LAK ΔSCF on r2SCAN geometries run on amorphous phase of InGaZnO₄ (270 K/ps quench), Zn atom (with a share of the trapped electrons; neighbours O at 2.13, 2.15, 2.17 and 2.18 Å; nearest metal In at 2.64 Å; 2.59 Å from the defect) at interstitial H (charge -1; as a hydroxyl; nearest metals Ga at 2.5 Å, Ga at 2.6 Å, Zn at 2.6 Å, Ga at 2.8 Å and Zn at 2.9 Å) (remark: not checked against measurements; a learned potential made the glass; it may ionize in a larger cell; metals trap two of the electrons, and in HSE06 such forms are almost never as stable as charge +1; without the cell's charged background, about 0.2 eV higher per unit of positive charge) finished: Zn 2p core-level binding energy shift relative to the Zn average in the defect-free film = 0.17 eV
transition-state theory on HSE06-D3(BJ)//r2SCAN+rVV10 run on methyl-functionalized amorphous SiO₂ (model of SiOCH) with 2.8 Si-CH₃/nm² and 1.4 OH/nm², reaction O-[C3H9Si]* + TaCl5 → O-TaCl4* + [C3H9Si]Cl at a full inhibitor layer of (dimethylamino)trimethylsilane (bound by SiMe3(NMe2) + H* → SiC3H9* + C2H7N; 0.7 per nm²), 1.45 nm² cell, gas at 10 Pa (remark: not checked against measurements; one patch of a glass that a learned potential made; the slab may have a lower form; with estimated vibrations) finished: Arrhenius activation energy of the reaction from the adsorbed state at 400 °C = 1.80 eV, log10 of the forward rate constant from the adsorbed state (s⁻¹) at 400 °C = -1.3, log kb (base 10, backward reaction, s⁻¹) at 400 °C = -2.7, base-10 logarithm of the reactive sticking coefficient, 400 °C = -13.7
transition-state theory on r2SCAN+rVV10 run on H–Si(110) (every top-layer Si singly H-terminated), reaction Si-H* + Si2H6 → Si-SiH3* + SiH4, 1.25 nm² cell, gas at 10 Pa (remark: this method missed its lab check on sticking probabilities) finished: lg(r_net / s⁻¹) per site, competing pathways excluded, T = 150 °C = -24.8, lg(r_net / s⁻¹) per site, competing pathways excluded, T = 250 °C = -19.9, lg(r_net / s⁻¹) per site, competing pathways excluded, T = 350 °C = -16.6, lg(r_net / s⁻¹) per site, competing pathways excluded, T = 450 °C = -14.1
r2SCAN+rVV10 run on Ru(0001) with 1 ML of H in fcc sites, N atom (in C11H24N3Zr, which has no bond to the surface; bonded to 2 C and Zr; one of 2 alike) of reacted ZrCp(NMe2)3 (turned into C11H24N3Zr (with H from the slab, with no bond to the surface)), coverage 0.99 per nm² (remark: other products may be lower) finished: N-C bond distance = 1.45 Å, N-Zr bond distance = 2.06 Å, height z (z = 0 at the top heavy atom of the adsorbate-free surface) = 6.4 Å